Calculated properties

NbMo in Cmm2, orthorhombic
functional: mBEEF
D(E) averaged from about 0.2 eV below to about 0.2 eV above E_F: 0.655 states/eV per atom

TiNbWAg in Pmmm
functional: HSE
D(E) averaged from about 0.2 eV below to about 0.2 eV above E_F: 0.740 states/eV per atom
mean Fermi speed: 3.980 10⁵ m/s

Zr2VRh in P4/mmm, tetragonal, constrained to the Ta2VRh lattice
functional: rSCAN
D(E) averaged from about 0.2 eV below to about 0.2 eV above E_F: 1.013 states/eV per atom
mean Fermi speed: 3.579 10⁵ m/s

Zr3V2Zn in P4/mmm, tetragonal
functional: HISS
remark: not the ground state; doubtful: the run may have ended in a false, metastable or unconverged electronic or spin state
D(E) averaged from about 0.2 eV below to about 0.2 eV above E_F: 1.065 states/eV per atom

Sc2O in I41/amd, tetragonal
functional: GGA-PBEsol
D(E) averaged from about 0.2 eV below to about 0.2 eV above E_F: 0.759 states/eV per atom
Drude plasma energy ħω_p averaged over directions: 2.969 eV
ω_p (basal plane): 2.665 eV
c-axis unscreened plasma energy: 3.498 eV
ρ × λ (directional average): 17.69 10⁻¹⁶ Ω m²
basal-plane ρλ: 18.79 10⁻¹⁶ Ω m²

AgAl7 in C2/m, monoclinic
functional: TM
D(E) averaged from about 0.2 eV below to about 0.2 eV above E_F: 0.381 states/eV per atom

Cs2AuCdI in P4/nmm, tetragonal, P = 6 GPa
functional: r²SCAN
remark: doubtful
D(E) averaged from about 0.2 eV below to about 0.2 eV above E_F: 0.130 states/eV per atom

W2IrCo in P4/mmm
functional: HSE
D(E) averaged from about 0.2 eV below to about 0.2 eV above E_F: 0.329 states/eV per atom
mean Fermi speed: 8.960 10⁵ m/s
Hill shear modulus: 187.4 GPa
Young's modulus (Voigt–Reuss–Hill average): 475.2 GPa
elastic stiffness constant C11: 722.4 GPa
elastic stiffness constant C12: 102.0 GPa